Task: estimate the HSE result for Ar at an interstitial site in Al8SbAs7 (F-43m, cubic) (ordered phase of the alloy).
Answer: distance from the Ar atom to its nearest neighbour, Al (charge 0) 2.62 Å